First-principles data

Formula & Symmetry & Case & Functional & Remark & E$_{rel}$ (reference: Amm2 ordering, 39% unlike pairs) [meV atom⁻¹] \\
\hline
monoclinic LaY$_{3}$Si$_{4}$ & No. 8 & Cm configuration, 44% heteroatomic pairs & HSE06 hybrid DFT & doubtful: it includes the strain energy of another functional's geometry & -9.302 \\